β-Ga2O3(010) covered by 5.8 terminal OH and 5.8 bridging OH groups per nm², etch step *Ga + *OH + HI(g) → *Ga-I + H2O(g) (HI turning OH into H2O), 1.37 nm² supercell by r2SCAN+rVV10 => zero-point energy term in the adsorption energy of the pre-reaction complex 0.03 eV, ZPVE term in ΔEr (sep. reactants → sep. products) 0.05 eV
W(110), with half a layer of O in threefold hollows (2×1), etch step *W + *OH + HBr(g) → *W-Br + H2O(g) (HBr turning OH into H2O; once the site has reacted with 1 HBr), 1.13 nm² cell by r2SCAN+rVV10 => zero-point energy change upon adsorption prior to reaction 0.03 eV
Ge(110):H (1 H per top Ge), etch step (*Ge)(*GeH)GeBr2 + HBr(g) → (*Ge)GeBr3 + *GeH2 (HBr breaking the Ge-Ge chain bond; once the site has reacted with 1 HBr), 1.36 nm² supercell by r2SCAN+rVV10 => zero-point energy term in the adsorption energy of the pre-reaction complex 0.03 eV